orthorhombic Ge2BiSb3Te8 (C222, no. 21) / DFT (PBEsol) / volume: 31 Å³ per atom
trigonal HgCd2S3 (P3m1, no. 156) / DFT (PBE) / hole mass (harmonic mean over directions): 0.141 m_e
rhombohedral SnCdP2 (R3m, no. 160), -0.8% uniaxial strain along [1-100] / DFT-LDA / density of states within about 0.2 eV of the Fermi level: 0.141 states/eV per atom / energy relative to the unstrained cell: 0.232 meV/atom / uniaxial stress, positive in tension: -0.393 GPa
CSi11 (C2) / DFT (PBE) / volume: 18 Å³ per atom
trigonal Zn2CdO3 (P3m1, no. 156) / DFT-LDA (remark: doubtful: it includes the strain energy of another functional's geometry) / energy of formation: -1.5 eV per atom
hexagonal MoVNb2Ta2N6 (P-6, no. 174), +1% uniaxial strain along [0001] / r2SCAN meta-GGA / lattice constant a: 5.145 Å / lattice constant c: 5.787 Å / density: 9.745 g/cm³ / mean distance to the nearest neighbour: 2.059 Å / shortest distance from Nb to its first shell of neighbours: 2.154 Å / longest distance from Nb to its first shell of neighbours: 2.173 Å
trigonal CrMo2Hf3N6 (P3m1, no. 156), +2% uniaxial strain along [11-20], other dimensions held / DFT (PBEsol) (remark: not the ground state) / density of states within about 0.4 eV of the Fermi level: 0.422 states/eV per atom / spin polarisation near the Fermi level: 5.88 % / largest spin moment on one atom: 1.733 μB / energy relative to the unstrained cell: 5.731 meV/atom / uniaxial stress, positive in tension: 8.587 GPa
AgGaSSe, sheet / MS2 (remark: doubtful) / work function: 5.5 eV
orthorhombic Sn2CuAu5 (Pmm2, no. 25) / DFT (PBEsol) / density of states within about 0.2 eV of the Fermi level: 0.290 states/eV per atom
cubic Al (Fm-3m, no. 225) / DFT (PBEsol) / density of states at the Fermi level: 0.413 states/eV per atom / mean Fermi velocity: 14.32 10⁵ m/s / shear modulus (Hill average): 30.55 GPa / Young's modulus (Hill average): 81.62 GPa / elastic constant C11: 117.5 GPa / elastic constant C12: 65.54 GPa [experiment: shear modulus 26.1 GPa (293 K), Young's modulus 69 GPa (293 K), C11 108 GPa (fcc, single crystal, 298 K), C12 61 GPa (fcc, single crystal, 298 K)]
orthorhombic In8P3As5 (Amm2, no. 38) / GFN1-xTB (tight binding) / bulk modulus: 58 GPa
SiSn (P3m1) / SevenNet-l3i5 (machine-learned potential) / volume: 28 Å³ per atom
tetragonal Ba2Sb (I4/mmm, no. 139), +5.4% shear strain between [110] and [001] / PET-MAD-S 1.6 (machine-learned potential) / energy relative to the unstrained cell: 5.848 meV/atom / shear stress: 0.821 GPa
Hf4S3Te3Se2, 2D form, +1% biaxial strain in its plane / WC / work function: 5.1 eV
hexagonal AlBNP (P-6m2, no. 187) / PET-MAD-S 1.6+D3(BJ) (machine-learned potential) / volume: 14 Å³ per atom
Li8TiO6 (R-3) / HSE06 hybrid DFT / theoretical smallest direct gap: 5.284 eV